DFT results

Task: estimate the PET-OMAD-S (machine-learned potential) result for CdMgSe2 (R3m).
Answer: arithmetic mean of the Voigt and Reuss shear moduli 13.20 GPa, VRH Young's modulus 36.36 GPa, elastic modulus C11 71.17 GPa, elastic modulus C12 40.90 GPa, elastic modulus C13 36.23 GPa and elastic modulus C33 74.32 GPa

Q: What does DFT-PBE give for B1 rubidium chloride?
A: The arithmetic mean of the Voigt and Reuss shear moduli is 7.70 GPa, the VRH Young's modulus is 19.59 GPa, the elastic modulus C11 is 32.16 GPa, the elastic modulus C12 is 5.41 GPa and the elastic modulus C44 is 5.23 GPa.
Experiment gives it a shear modulus of 7.8 GPa, a Young's modulus of 21 GPa (cubic, polycrystal, 293 K), a C11 of 36.34 GPa (NaCl structure, single crystal, 298 K, adiabatic, ultrasonic), a C12 of 5.94 GPa (single crystal, 222 K) and a C44 of 4.68 GPa (cubic, single crystal, 300 K).

Q: What does DFT-PBEsol give for w-boron nitride (under biaxial strain of -3.6% in the (10-10) plane)?
A: The arithmetic mean of the Voigt and Reuss shear moduli is 430.3 GPa, the VRH Young's modulus is 996.1 GPa, the E_strained − E_unstrained is 53.88 meV per atom, the average of the two in-plane principal stresses (tension taken as positive) is -43.44 GPa and the Hill-averaged Poisson ratio is 0.158.
Experiment gives unstrained BN (cubic, F-43m) a shear modulus of 409 GPa (isotropic average) and a Poisson's ratio of 0.12 (polycrystal, 298 K). Experiment gives unstrained BN (α, P63/mmc) a Young's modulus of 84.83 GPa (ceramic, 298 K, hot-pressed, parallel to pressing direction).

Q: What does PET-OMAD-S (machine-learned potential) give for NbHf2CN2 (I4mm)?
A: The arithmetic mean of the Voigt and Reuss shear moduli is 157.5 GPa, the VRH Young's modulus is 393.3 GPa, the elastic modulus C11 is 465.5 GPa, the elastic modulus C12 is 218.9 GPa, the elastic modulus C13 is 107.2 GPa and the elastic modulus C33 is 549.8 GPa.

Q: What does PET-OMAD-S (machine-learned potential) give for SrSn3Te4 (Pm-3m)?
A: The arithmetic mean of the Voigt and Reuss shear moduli is 21.33 GPa, the VRH Young's modulus is 54.67 GPa, the Γ-point frequency of the computational cell's topmost phonon branch is 159.4 cm⁻¹, the enthalpy of mixing ΔH_mix from the Fm-3m end members SnTe and SrTe is 21.99 meV per atom, the Hill-averaged Poisson ratio is 0.281 and the polycrystalline longitudinal elastic wave velocity v_l is 3.392 km s⁻¹.

Task: estimate the PET-OMAD-S (machine-learned potential) result for otavite (cadmium carbonate).
Answer: arithmetic mean of the Voigt and Reuss shear moduli 35.62 GPa, VRH Young's modulus 95.54 GPa, elastic modulus C11 186.0 GPa, elastic modulus C12 97.01 GPa, elastic modulus C13 75.87 GPa and elastic modulus C33 98.83 GPa

Q: What does DFT-PBEsol give for antiperovskite InSc3C (Pm-3m)?
A: The arithmetic mean of the Voigt and Reuss shear moduli is 87.76 GPa, the VRH Young's modulus is 206.1 GPa, the elastic modulus C11 is 230.7 GPa, the elastic modulus C12 is 42.81 GPa, the elastic modulus C44 is 83.85 GPa and the Hill-averaged Poisson ratio is 0.174.

Task: estimate the PET-OMAD-S (machine-learned potential) result for Li2AuIn (F-43m).
Answer: arithmetic mean of the Voigt and Reuss shear moduli 19.85 GPa, VRH Young's modulus 53.71 GPa, elastic modulus C11 69.47 GPa, elastic modulus C12 56.49 GPa, elastic modulus C44 40.09 GPa and Hill-averaged Poisson ratio 0.353